Computed values

We ran DFT-r2SCAN on MgZr3Zn4 in I4/mmm and found that its (ρλ)_max (worst transport axis) is 37.3 ×10⁻¹⁶ Ω m². When HfPdAg in I4mm is calculated with DFT-r2SCAN, the (ρλ)_max (worst transport axis) is 19.1 ×10⁻¹⁶ Ω m².